Simulation summary

According to HSE06 hybrid DFT, the (100) surface of NiAg2Al4 [I4mm] (5.7 Å film) (remark: doubtful: the cells may differ in a second way, such as a distortion that only some of them made, so their differences needn't come from the stated change) has a work function of 4.25 eV.
According to PET-OMAD-S (machine-learned potential), W substituting for Sn in SnPtSe4 [P-3m1] (1 in 4) (remark: doubtful: it includes the strain energy of another functional's geometry) has a substitution energy of 0.35 eV.
At the r2SCAN meta-GGA level, a (10-10)-oriented surface of hexagonal FeAl6Ge2 [P-62m, hexagonal] (film thickness 5.8 Å) shows a surface energy of 0.77 J/m².
At the revTPSS level, V_{Co}× in tetragonal NiCo2Te4 [I4_1/amd, tetragonal] (28 atoms per supercell, pure elements as reference) (remark: doubtful: it includes the strain energy of another functional's geometry) shows a formation energy of 1.30 eV.
According to DFT-LDA, N_{i}× in tetragonal Ca3LaSn12 [P4/mmm, tetragonal] (32 atoms per supercell, pure elements as reference) (remark: doubtful: it includes the strain energy of another functional's geometry) has a formation energy of 0.40 eV.
At the MS-PBEl level, a (100)-oriented surface of orthorhombic In3NP2 [Imm2, orthorhombic] (film thickness 7.9 Å) (remark: doubtful: it includes the strain energy of another functional's geometry) shows a surface energy of 0.59 J/m².
At the r2SCAN meta-GGA level, Cu_{i}× in monoclinic In3Al5P6Sb2 [Cm, monoclinic] (48 atoms per supercell, pure elements as reference) (remark: doubtful: a label or description may not fit the structure that was computed) shows a formation energy of 1.51 eV.
At the SCAN+rVV10 level, V_{Na}× (site 1 of 2) in monoclinic Na2ScSbTe4 [P2/m, monoclinic] (32 atoms per supercell, pure elements as reference) (remark: doubtful: it includes the strain energy of another functional's geometry) shows a formation energy of 2.25 eV.
At the r²SCAN+rVV10 level, rhombohedral Co3PtAl4 [R3, rhombohedral] shows a magnetic moment of 0.30 μB per atom.
According to BLYP, a (110)-oriented surface of monoclinic Ca3Al2Ge4 [C2/m, monoclinic] (film thickness 11.5 Å) has a work function of 2.76 eV.
According to HSE06 hybrid DFT, a (001)-oriented slab of Ni4Au2Si7 (thickness of about 8 Å, with substitution of the outermost Ni by Pd) has a work function of 4.99 eV.
According to DFT-LDA, a neutral Mo vacancy in Ta2WMoN4 [P2/m] (32-atom cell, from the pure elements) (remark: doubtful: it includes the strain energy of another functional's geometry) has a formation energy of 1.49 eV.
At the DFT (PBEsol) level, the (11-20) surface of YInSnBr6 [P312] (14.8 Å film) shows an electron affinity of 3.29 eV.
At the MACE-MPA-0 (machine-learned potential) level, V_{N}× (site 4 of 8) in monoclinic In6GaAlN8 [Cm, monoclinic] (32 atoms per supercell, pure elements as reference) shows a formation energy of 1.86 eV.
At the DFT (PBEsol) level, a (001)-oriented surface of monoclinic Fe2Ir [C2/m, monoclinic] (film thickness 5.8 Å) shows a density of states within about 0.2 eV of the Fermi level of 1.450 states/eV per atom, a spin polarisation near the Fermi level of 6.76 % and a largest spin moment on one atom of 2.396 μB.
At the LAK level, monoclinic Ta3NbSe3S3 [Pm, monoclinic] shows a computed band gap of 0.00 eV.
According to sX-LDA, a (010)-oriented surface of orthorhombic Cd2HgTe3 [Pmn2_1, orthorhombic] (film thickness 13.8 Å) has a computed band gap of 1.49 eV.
At the HSE06 hybrid DFT level, an isolated sheet of trigonal chromium selenide bromide (CrSeBr) [P3m1, trigonal] (2L) (remark: doubtful) shows an electron affinity of 3.94 eV.
According to vdW-DF2, As_{Al}× (site 2 of 7) in monoclinic Al7P4As3 [Cm, monoclinic] (supercell of 42 atoms) (remark: doubtful) has a computed widest gap near the Fermi level of 0.648 eV.
At the GAM level, a (010)-oriented surface of monoclinic NaBi2NbO6 [P2_1/c, monoclinic] (film thickness 6.0 Å) shows an electron affinity of 2.84 eV.
According to DFT (PBEsol), a (100)-oriented surface of orthorhombic SrSnS2 [Pmn2_1, orthorhombic] (film thickness 10.4 Å) has a surface energy of 0.66 J/m².
At the r2SCAN meta-GGA level, Fe substituting for Co in Sc3CoIn [P63/mmc] (1 in 6) shows a density of states within about 0.4 eV of the Fermi level of 0.801 states/eV per atom.
At the HSE06 hybrid DFT level, N_{i}× in tetragonal ScMnFeB2 [I-4m2, tetragonal] (25 atoms per supercell, pure elements as reference) (remark: doubtful: it includes the strain energy of another functional's geometry) shows a formation energy of 0.48 eV.
At the DFT (PBEsol) level, V_{Al}× in trigonal PtCuAl [P-3m1, trigonal] (supercell of 36 atoms) shows a density of states within about 0.4 eV of the Fermi level of 0.355 states/eV per atom.